Calculated properties

HSE06 on r2SCAN geometries run on amorphous InGaZnO4 (cooled at 270 K/ps), O atom (bonded to 3 Ga; 2.77 Å from the defect) at an O vacancy (charge +2; the missing O was bonded to 1 In and 2 Ga; nearest metals Ga at 2.1 Å, In at 2.2 Å, Ga at 2.4 Å, Zn at 3.0 Å and Ga at 3.0 Å) (remark: such values missed their lab check; a learned potential made the glass; includes a lasting rearrangement of the glass) finished: C_Q(¹⁷O) = 6.83 MHz
HSE06 on r2SCAN geometries run on amorphous mixed oxide of indium, gallium and zinc in the atomic proportions 4:1:1, O atom (bonded to 2 In, 1 Ga and 1 Zn at 1.91 to 2.15 Å), defect-free, quenched sample 2 (remark: such values missed their lab check; a learned potential made the glass) finished: C_Q(¹⁷O) = 3.36 MHz